Calculated properties

amorphous InGaZnO4 (cooled at 270 K/ps), O atom (bonded to 1 In, 2 Ga and 1 Zn; 2.65 Å from the defect) at an O vacancy (charge 0; the missing O was bonded to 2 In and 2 Zn; nearest metals Zn at 1.5 Å, Zn at 1.9 Å, In at 1.9 Å, In at 2.4 Å and Ga at 3.5 Å) by r2SCAN meta-GGA (remark: such values missed their lab check; a learned potential made the glass) → electric quadrupole coupling constant C_Q of the O-17 nucleus 2.28 MHz, quadrupole asymmetry parameter η 0.70